DFT results

hexagonal zinc monoselenide
functional: r2SCAN
shear modulus: 30 GPa
Young's modulus: 77 GPa
experiment: ZnSe (F-43m): shear modulus 29.1 GPa, Young's modulus 71 GPa (polycrystal)

NbO [Pm-3m]
functional: r2SCAN
shear modulus: 159 GPa
Young's modulus: 395 GPa

Li2PtAl [F-43m]
functional: r2SCAN
shear modulus: 41 GPa
Young's modulus: 106 GPa

orthorhombic Ti2WSi6 [C222]
functional: PBEsol
shear modulus: 148 GPa
Young's modulus: 348 GPa